rev-vdW-DF2 gives Ru(C6H6)(chd) adsorbed on Ru(0001) precovered with 7.5 O per nm² (1.59 nm² cell, chd: 1,3-cyclohexadiene) a net Bader charge of the adsorbate of 0.25 e, a work function change upon adsorption, ΔΦ of -1.59 eV and a maximum harmonic vibrational wavenumber of the adsorbate of 3084 cm^-1.